DFT results

oxygen-vacancy–hydrogen complex near the interface of an amorphous SiO2 film on amorphous InGaZnO4, within non-crystalline InGaZnO4, 6.4 Å from interface no. 1 by DFT (r2SCAN) (remark: one site in one model; shallow levels aren't counted; the passivant doesn't stay bonded at the defect; includes a wider rearrangement of the stack) -> stable defect charge from VBM to CBM of amorphous InGaZnO4 3 e
oxygen-vacancy–fluorine complex near the interface of an amorphous Al2O3 film on amorphous InGaZnO4, within non-crystalline InGaZnO4, 6.4 Å from interface no. 1 by DFT (r2SCAN) (remark: one site in one model; shallow levels aren't counted) -> stable defect charge from VBM to CBM of amorphous InGaZnO4 1 e
Sn on Ga's site near the interface of amorphous HfO2 on amorphous InGaZnO4, 2.9 Å into the amorphous InGaZnO4 from interface 1 by hybrid DFT (HSE06) (remark: one site in one model; shallow levels aren't counted) -> stable defect charge from VBM to CBM of amorphous InGaZnO4 1 e